Relaxed structures from a DFT study of Ge on Al's site at the Sb core of the 90° Shockley partial in AlSb (F-43m)

They can include metastable forms and reference structures, such as a clean host or a free molecule. Learned potentials proposed many of the starting structures, and made any amorphous part.

The defect in the dipole's cell (Al287GeSb288, charge -2, net moment 1 μB), relaxed in r2SCAN:
576
Lattice="21.3824 -21.4636 0.0156 23.9224 21.4636 -0.0279 0 0 17.4789" pbc="T T T"
Sb 22.24 -18.344 0.02
Al 24.736 -17.436 0.022
Sb 17.036 -14.792 0.013
Sb 24.629 -14.757 0.014
Al 19.567 -13.88 0.015
Al 27.116 -13.813 0.007
Sb 11.95 -11.216 0.018
Sb 19.549 -11.194 0.014
Sb 27.091 -11.149 0.005
Al 22.078 -10.294 0.011
Sb 22.124 -7.614 0.013
Sb 29.629 -7.602 0
Al 9.376 -6.675 0.02
Al 17.091 -6.709 0.005
Al 24.649 -6.707 0.008
Al 32.142 -6.733 0.012
Sb 32.226 -4.067 0.021
Sb 39.488 -4.136 0.029
Sb 9.285 -3.994 0.024
Sb 17.226 -4.03 0.001
Sb 24.779 -4.03 0.011
Al 4.183 -3.121 0.018
Al 19.794 -3.14 0.007
Al 27.305 -3.114 0.005
Sb 20.161 -0.477 0.003
Sb 27.612 -0.445 0.003
Al 1.249 0.449 0.034
Al 22.688 0.448 -0.004
Sb 38.522 2.999 0.01
Sb 23.013 3.115 0.005
Sb 30.592 3.126 0.015
Sb 15.629 3.259 -0.003
Al 25.548 4.032 0.01
Al 41.042 3.983 -0.012
Al 18.122 4.075 0.006
Sb 33.29 6.637 0.023
Sb 18.199 6.729 0.006
Sb 25.679 6.709 0.005
Al 35.848 7.523 -0.001
Al 20.7 7.608 0.002
Al 28.214 7.604 0.012
Sb 20.728 10.273 0.003
Sb 28.261 10.285 0.003
Al 15.721 11.121 0.018
Al 23.23 11.182 -0.003
Al 30.796 11.175 0.013
Sb 15.699 13.772 0.048
Sb 23.195 13.855 -0.007
Sb 30.774 13.861 -0.002
Al 18.187 14.677 0.006
Al 25.702 14.758 -0.008
Sb 25.595 17.432 -0.015
Al 20.549 18.31 -0.008
Al 34.724 -3.17 0.095
Sb 3.8 -0.454 0.101
Al 39.016 0.326 0.052
Al 8.667 0.432 0.067
Al 33.201 3.929 0.073
Sb 35.228 -0.537 0.206
Al 15.094 0.67 0.326
Al 12.731 0.662 1.411
Sb 13.327 -3.903 2.024
Al 13.265 -6.611 2.119
Sb 31.333 -0.481 2.138
Sb 11.932 3.172 2.063
Al 7.062 4.082 2.146
Al 9.472 7.646 2.122
Sb 18.461 -18.345 2.191
Al 20.972 -17.437 2.2
Sb 20.858 -14.76 2.196
Sb 28.363 -14.718 2.174
Al 15.736 -13.915 2.201
Al 23.372 -13.863 2.195
Sb 15.743 -11.206 2.192
Sb 23.34 -11.186 2.192
Sb 30.831 -11.165 2.167
Al 10.695 -10.254 2.207
Al 18.283 -10.296 2.201
Al 25.849 -10.275 2.193
Al 33.351 -10.335 2.178
Sb 33.348 -7.689 2.179
Sb 18.331 -7.604 2.207
Sb 25.886 -7.603 2.191
Sb 10.712 -7.535 2.2
Al 35.836 -6.796 2.246
Al 20.876 -6.714 2.2
Al 28.401 -6.711 2.183
Sb 5.503 -3.994 2.21
Sb 21.011 -4.033 2.209
Sb 28.507 -4.038 2.183
Al 38.289 -3.187 2.216
Al 15.972 -3.078 2.166
Al 23.556 -3.122 2.198
Al 31.02 -3.15 2.187
Al 8.029 -3.042 2.247
Sb 37.775 -0.594 2.195
Sb 23.859 -0.452 2.209
Al 19.041 0.432 2.226
Al 26.4 0.472 2.189
Al 42.808 0.45 2.155
Sb 4.604 3.117 2.189
Sb 19.287 3.106 2.193
Sb 26.795 3.134 2.199
Al 37.158 3.846 2.189
Al 21.796 4.017 2.196
Al 29.368 4.021 2.22
Al 14.377 4.151 2.153
Sb 37.122 6.579 2.181
Sb 21.922 6.692 2.188
Sb 29.482 6.705 2.2
Sb 14.445 6.793 2.184
Al 16.96 7.604 2.191
Al 24.434 7.609 2.191
Al 32.047 7.558 2.223
Sb 16.974 10.257 2.198
Sb 24.482 10.288 2.185
Sb 32.086 10.267 2.196
Al 19.474 11.15 2.189
Al 27.002 11.195 2.187
Sb 19.442 13.81 2.19
Sb 26.984 13.876 2.181
Al 21.927 14.737 2.179
Al 29.508 14.787 2.185
Sb 21.819 17.406 2.171
Al 24.301 18.325 2.168
Sb 23.954 20.996 2.173
Sb 35.825 -4.146 2.306
Sb 16.546 -0.457 2.261
Al 5.116 0.462 2.259
Sb 34.513 2.997 2.251
Sb 7.717 -0.367 2.418
Al 33.9 0.349 2.363
Sb 12.771 -0.41 3.941
Al 39.09 0.425 4.248
Sb 14.508 -7.532 4.343
Al 12.169 -3.009 4.268
Sb 41.639 -0.467 4.348
Al 30.144 0.437 4.309
Sb 15.541 3.109 4.318
Al 41.095 4.016 4.35
Al 10.731 4.126 4.272
Sb 10.717 6.783 4.296
Sb 22.242 -18.339 4.387
Al 24.743 -17.436 4.389
Sb 17.067 -14.766 4.38
Sb 24.623 -14.763 4.381
Al 19.592 -13.867 4.383
Al 27.122 -13.861 4.374
Sb 11.958 -11.201 4.388
Sb 19.566 -11.186 4.38
Sb 27.078 -11.194 4.374
Al 22.091 -10.291 4.379
Al 29.583 -10.313 4.359
Al 14.485 -10.246 4.367
Sb 29.585 -7.66 4.368
Sb 22.137 -7.613 4.378
Al 32.105 -6.862 4.364
Al 17.072 -6.67 4.39
Al 24.658 -6.702 4.376
Al 9.459 -6.551 4.39
Sb 32.114 -4.23 4.351
Sb 39.509 -4.11 4.389
Sb 17.17 -3.98 4.402
Sb 24.79 -4.028 4.375
Sb 9.49 -3.817 4.397
Al 4.157 -3.129 4.384
Al 19.762 -3.118 4.393
Al 27.316 -3.121 4.369
Sb 3.791 -0.458 4.381
Sb 27.614 -0.451 4.363
Al 15.27 0.42 4.419
Al 1.261 0.458 4.365
Al 22.68 0.45 4.427
Sb 23.022 3.118 4.383
Sb 30.655 3.089 4.394
Sb 38.573 3.082 4.359
Sb 8.237 3.26 4.364
Al 18.045 3.998 4.367
Al 25.555 4.038 4.382
Sb 33.318 6.615 4.418
Sb 18.164 6.67 4.371
Sb 25.691 6.72 4.374
Al 35.867 7.544 4.368
Al 20.67 7.573 4.37
Al 28.226 7.626 4.376
Al 13.212 7.654 4.365
Sb 20.715 10.242 4.367
Sb 13.208 10.301 4.368
Sb 28.287 10.315 4.369
Al 15.727 11.131 4.38
Al 23.215 11.167 4.368
Al 30.827 11.225 4.37
Sb 15.712 13.78 4.394
Sb 23.186 13.841 4.363
Sb 30.842 13.931 4.362
Al 18.197 14.695 4.376
Al 25.691 14.749 4.362
Sb 25.578 17.422 4.355
Al 20.575 18.324 4.357
Al 34.561 -3.296 4.498
Sb 20.13 -0.455 4.474
Al 33.295 3.895 4.452
Al 8.829 0.671 4.701
Sb 34.11 -0.668 4.918
Al 11.187 0.657 5.787
Sb 31.478 -0.632 6.345
Sb 11.905 3.173 6.439
Sb 15.769 -11.164 6.55
Sb 30.833 -11.172 6.544
Al 13.261 -6.608 6.55
Sb 13.316 -3.898 6.544
Al 31.002 -3.249 6.528
Al 38.254 -3.186 6.544
Sb 38.011 -0.502 6.461
Al 42.856 0.463 6.524
Al 14.398 4.044 6.515
Al 29.379 4.027 6.55
Sb 14.428 6.713 6.534
Al 9.477 7.632 6.498
Sb 19.452 13.789 6.543
Sb 26.972 13.862 6.545
Al 21.933 14.738 6.548
Al 29.495 14.763 6.541
Sb 21.835 17.412 6.54
Al 24.318 18.334 6.546
Sb 24.018 21.013 6.55
Sb 18.463 -18.339 6.574
Al 20.978 -17.438 6.578
Sb 20.861 -14.759 6.573
Sb 28.358 -14.713 6.577
Al 15.792 -13.857 6.564
Al 23.375 -13.866 6.571
Sb 23.337 -11.189 6.567
Al 18.308 -10.279 6.564
Al 25.846 -10.283 6.558
Al 33.343 -10.312 6.57
Al 10.697 -10.248 6.571
Sb 33.342 -7.663 6.575
Sb 18.353 -7.597 6.559
Sb 25.877 -7.613 6.563
Sb 10.711 -7.533 6.573
Al 35.856 -6.836 6.599
Al 20.896 -6.71 6.564
Al 28.393 -6.736 6.557
Sb 35.83 -4.189 6.637
Sb 28.482 -4.071 6.558
Sb 5.477 -4.026 6.56
Sb 21.035 -4.034 6.561
Al 7.99 -3.066 6.563
Al 23.581 -3.122 6.566
Al 15.928 -3.044 6.61
Sb 23.943 -0.458 6.581
Al 18.817 0.442 6.64
Al 4.899 0.451 6.612
Al 26.475 0.473 6.568
Sb 4.592 3.128 6.566
Sb 19.254 3.1 6.561
Sb 26.812 3.14 6.562
Sb 34.743 3.059 6.64
Al 21.775 4.006 6.558
Al 37.285 3.989 6.565
Al 7.061 4.089 6.577
Sb 21.911 6.684 6.556
Sb 29.486 6.713 6.557
Sb 37.189 6.682 6.554
Al 16.937 7.577 6.551
Al 24.426 7.601 6.554
Al 32.042 7.589 6.569
Sb 16.966 10.237 6.558
Sb 24.477 10.279 6.552
Sb 32.083 10.29 6.556
Al 19.47 11.128 6.55
Al 26.996 11.185 6.55
Sb 7.387 -0.444 6.658
Sb 16.208 -0.372 6.782
Al 35.54 0.465 6.848
Sb 11.154 -0.433 8.299
Al 11.8 -3.033 8.63
Al 30.402 0.444 8.647
Al 39.164 0.42 8.645
Al 10.742 4.109 8.638
Al 27.118 -13.812 8.75
Sb 27.092 -11.148 8.747
Al 14.498 -10.274 8.74
Al 29.605 -10.27 8.729
Sb 14.543 -7.578 8.713
Sb 29.632 -7.604 8.743
Al 17.099 -6.7 8.748
Sb 39.507 -4.142 8.699
Sb 17.232 -4.022 8.743
Al 27.341 -3.104 8.746
Sb 20.169 -0.472 8.747
Sb 41.682 -0.476 8.714
Sb 27.788 -0.445 8.695
Al 22.7 0.45 8.741
Sb 8.299 3.123 8.73
Sb 23.014 3.118 8.742
Sb 30.691 3.115 8.706
Sb 15.624 3.26 8.736
Al 25.549 4.034 8.736
Al 41.099 4.02 8.744
Al 18.116 4.079 8.746
Sb 18.194 6.733 8.742
Sb 25.678 6.711 8.74
Sb 33.321 6.652 8.743
Sb 10.707 6.764 8.683
Al 13.213 7.616 8.719
Al 20.697 7.608 8.74
Al 28.213 7.608 8.736
Al 35.871 7.562 8.738
Sb 13.208 10.269 8.73
Sb 20.729 10.27 8.739
Sb 28.261 10.289 8.737
Al 15.725 11.108 8.745
Al 23.23 11.183 8.737
Al 30.796 11.181 8.741
Sb 23.199 13.855 8.734
Sb 30.774 13.866 8.734
Al 18.199 14.665 8.717
Al 25.706 14.76 8.734
Sb 25.602 17.433 8.731
Al 20.57 18.307 8.721
Sb 22.241 -18.34 8.77
Al 24.738 -17.434 8.767
Sb 17.064 -14.759 8.758
Sb 24.63 -14.756 8.758
Al 19.592 -13.861 8.76
Sb 11.959 -11.186 8.762
Sb 19.564 -11.177 8.756
Al 22.092 -10.282 8.754
Sb 22.138 -7.602 8.756
Al 9.377 -6.674 8.761
Al 24.665 -6.697 8.752
Al 32.146 -6.737 8.759
Sb 32.209 -4.067 8.754
Sb 9.284 -3.993 8.765
Sb 24.807 -4.018 8.754
Al 4.189 -3.12 8.763
Al 19.801 -3.134 8.751
Al 8.664 0.433 8.808
Al 1.269 0.456 8.798
Sb 38.578 3.068 8.757
Al 33.305 3.945 8.766
Sb 15.711 13.757 8.764
Al 34.742 -3.287 8.878
Sb 3.814 -0.452 8.853
Al 15.088 0.671 9.067
Sb 35.274 -0.674 9.28
Al 12.726 0.662 10.152
Sb 37.89 -0.69 10.696
Sb 13.327 -3.901 10.765
Sb 11.93 3.171 10.803
Sb 20.86 -14.757 10.946
Sb 28.363 -14.716 10.917
Al 15.743 -13.908 10.943
Al 23.375 -13.858 10.941
Sb 15.747 -11.2 10.935
Sb 23.346 -11.181 10.937
Sb 30.827 -11.163 10.913
Al 18.287 -10.291 10.943
Al 25.856 -10.267 10.936
Al 33.342 -10.329 10.93
Sb 33.336 -7.679 10.941
Sb 18.337 -7.6 10.949
Sb 25.9 -7.594 10.935
Sb 10.712 -7.531 10.943
Al 20.883 -6.709 10.942
Al 28.416 -6.697 10.929
Al 13.265 -6.608 10.863
Sb 21.025 -4.027 10.948
Sb 28.538 -4.021 10.932
Al 38.286 -3.327 10.899
Al 15.972 -3.076 10.907
Al 23.574 -3.116 10.935
Al 31.06 -3.138 10.95
Sb 31.424 -0.471 10.921
Sb 23.924 -0.449 10.927
Al 26.495 0.46 10.88
Al 42.803 0.455 10.926
Sb 4.605 3.118 10.934
Sb 19.286 3.111 10.93
Sb 26.812 3.131 10.909
Al 37.161 3.866 10.935
Al 21.795 4.021 10.932
Al 29.381 4.014 10.892
Al 7.063 4.084 10.889
Al 14.375 4.15 10.893
Sb 37.127 6.593 10.92
Sb 21.92 6.696 10.928
Sb 29.488 6.702 10.91
Sb 14.444 6.792 10.924
Al 9.471 7.648 10.866
Al 16.96 7.602 10.929
Al 24.434 7.61 10.926
Al 32.044 7.577 10.93
Sb 16.975 10.254 10.934
Sb 24.482 10.288 10.925
Sb 32.084 10.282 10.923
Al 19.474 11.145 10.922
Al 27.002 11.194 10.924
Sb 19.443 13.806 10.915
Sb 26.984 13.875 10.923
Al 21.928 14.734 10.918
Al 29.509 14.785 10.926
Sb 21.819 17.405 10.91
Al 24.301 18.326 10.911
Sb 23.949 20.997 10.928
Sb 18.465 -18.342 10.956
Al 20.978 -17.433 10.956
Al 10.697 -10.248 10.952
Al 35.856 -6.893 10.989
Sb 5.504 -3.996 10.955
Al 8.029 -3.043 10.99
Sb 16.544 -0.455 10.999
Al 19.038 0.436 10.962
Al 5.12 0.463 11.012
Sb 34.508 3.064 11
Sb 35.84 -4.266 11.061
Sb 7.72 -0.368 11.163
Al 33.929 0.442 11.256
Sb 12.771 -0.41 12.681
Al 12.169 -3.009 13.009
Al 38.889 0.338 13.049
Al 10.732 4.124 13.013
Sb 10.716 6.78 13.036
Sb 22.25 -18.338 13.136
Al 24.749 -17.429 13.134
Sb 17.035 -14.802 13.126
Sb 24.631 -14.754 13.124
Al 19.568 -13.887 13.129
Al 27.13 -13.845 13.117
Sb 11.955 -11.214 13.132
Sb 19.555 -11.202 13.122
Sb 27.095 -11.172 13.116
Al 14.479 -10.255 13.112
Al 22.084 -10.297 13.121
Al 29.6 -10.274 13.103
Sb 22.137 -7.617 13.119
Sb 29.623 -7.609 13.115
Sb 14.507 -7.54 13.085
Al 32.139 -6.755 13.126
Al 17.07 -6.674 13.13
Al 24.661 -6.699 13.117
Al 9.458 -6.552 13.133
Sb 32.208 -4.092 13.133
Sb 39.507 -4.143 13.115
Sb 17.171 -3.983 13.14
Sb 24.804 -4.024 13.116
Sb 9.49 -3.818 13.139
Al 4.153 -3.132 13.127
Al 19.762 -3.118 13.126
Al 27.333 -3.111 13.115
Sb 3.782 -0.461 13.128
Sb 41.512 -0.483 13.05
Sb 27.646 -0.441 13.101
Al 22.697 0.448 13.135
Al 1.25 0.455 13.121
Al 30.172 0.493 13.055
Sb 38.507 3.011 13.106
Sb 15.544 3.108 13.056
Sb 23.029 3.117 13.111
Sb 30.599 3.141 13.109
Sb 8.239 3.258 13.105
Al 18.047 4.001 13.107
Al 25.565 4.032 13.101
Al 41.046 3.973 13.105
Sb 18.165 6.674 13.113
Sb 25.695 6.713 13.104
Sb 33.288 6.67 13.14
Al 35.855 7.528 13.114
Al 13.211 7.648 13.105
Al 20.671 7.578 13.111
Al 28.231 7.616 13.1
Sb 20.71 10.249 13.11
Sb 13.207 10.294 13.109
Sb 28.288 10.307 13.102
Al 15.731 11.103 13.129
Al 23.214 11.167 13.109
Al 30.826 11.222 13.108
Sb 23.181 13.841 13.106
Sb 30.842 13.928 13.103
Al 18.197 14.668 13.107
Al 25.687 14.746 13.104
Sb 25.572 17.42 13.1
Al 20.559 18.319 13.089
Al 34.7 -3.21 13.233
Sb 20.141 -0.455 13.198
Al 15.27 0.42 13.157
Al 33.197 3.975 13.157
Sb 15.719 13.743 13.156
Sb 35.188 -0.583 13.367
Al 8.833 0.67 13.444
Al 11.19 0.657 14.529
Sb 11.909 3.172 15.179
Al 9.477 7.633 15.237
Sb 18.443 -18.359 15.312
Al 20.961 -17.448 15.315
Sb 20.851 -14.768 15.313
Sb 28.36 -14.712 15.316
Al 15.716 -13.941 15.306
Al 23.368 -13.866 15.31
Sb 15.734 -11.227 15.289
Sb 23.339 -11.187 15.307
Sb 30.831 -11.172 15.282
Al 10.694 -10.255 15.313
Al 18.276 -10.315 15.303
Al 25.85 -10.271 15.297
Al 33.338 -10.313 15.305
Sb 33.338 -7.666 15.312
Sb 18.336 -7.625 15.297
Sb 25.891 -7.597 15.302
Sb 10.71 -7.539 15.313
Al 35.85 -6.85 15.35
Al 20.88 -6.725 15.3
Al 28.408 -6.696 15.299
Al 13.259 -6.612 15.289
Sb 5.476 -4.031 15.299
Sb 21.023 -4.047 15.295
Sb 28.523 -4.021 15.306
Sb 13.317 -3.902 15.282
Al 38.282 -3.258 15.306
Al 7.988 -3.068 15.303
Al 23.568 -3.13 15.297
Al 31.049 -3.147 15.314
Al 15.928 -3.046 15.347
Sb 37.904 -0.635 15.295
Sb 23.918 -0.463 15.304
Sb 31.304 -0.457 15.265
Al 4.902 0.45 15.35
Al 42.755 0.43 15.255
Al 26.44 0.476 15.288
Sb 34.43 2.969 15.348
Sb 4.598 3.127 15.306
Sb 19.261 3.1 15.297
Sb 26.79 3.141 15.299
Al 37.124 3.778 15.312
Al 14.402 4.041 15.254
Al 21.784 4.004 15.293
Al 29.346 4.041 15.303
Al 7.065 4.09 15.316
Sb 37.099 6.533 15.294
Sb 14.432 6.709 15.272
Sb 21.915 6.683 15.294
Sb 29.474 6.721 15.298
Al 16.94 7.576 15.298
Al 24.432 7.595 15.291
Al 32.028 7.595 15.321
Sb 16.967 10.234 15.314
Sb 24.478 10.273 15.29
Sb 32.077 10.293 15.301
Al 19.467 11.137 15.296
Al 26.999 11.175 15.289
Sb 19.439 13.8 15.299
Sb 26.971 13.854 15.284
Al 21.922 14.741 15.289
Al 29.494 14.757 15.282
Sb 21.812 17.415 15.282
Al 24.297 18.334 15.284
Sb 23.951 21.009 15.277
Sb 35.837 -4.22 15.395
Sb 7.388 -0.447 15.397
Al 18.824 0.442 15.369
Sb 16.213 -0.372 15.517
Ge 33.888 0.277 15.492
Sb 11.157 -0.435 17.039
Sb 14.537 -7.593 17.449
Al 11.801 -3.035 17.368
Al 10.744 4.109 17.376
Sb 10.709 6.763 17.419
Al 14.485 -10.293 17.476
Al 29.603 -10.268 17.466
Sb 41.595 -0.486 17.46
Al 30.144 0.476 17.464
Sb 8.302 3.122 17.468
Al 13.215 7.612 17.454
Sb 13.211 10.263 17.459
